| Crystal | System | Method | Remark | A_iso(¹¹⁵In) [MHz] | Weakest principal hyperfine coupling to the indium-115 nucleus [MHz] | A_mid(¹¹⁵In) (hyperfine principal value of intermediate magnitude) [MHz] | A_max(¹¹⁵In) (hyperfine principal value of largest magnitude) [MHz] |
|---|---|---|---|---|---|---|---|
| amorphous InGaZnO4 of low density (4.75 g/cm³) | In atom (neighbours O at 2.09, 2.10, 2.15, 2.19 and 2.23 Å; nearest metal Ga at 2.99 Å; 4.68 Å from the defect) at an O vacancy holding one H (charge 0; as H on metal; the missing O was bonded to 1 In, 1 Ga and 1 Zn; nearest metals Zn at 1.7 Å, Ga at 1.9 Å, In at 2.8 Å, Ga at 3.2 Å and Zn at 3.7 Å) | LAK on r²SCAN geometries | not checked against measurements; a learned potential made the glass; it may ionize in a larger cell; the isotropic part lacks core polarization; this form is never the stable one in HSE06 | 198 | 197 | 198 | 200 |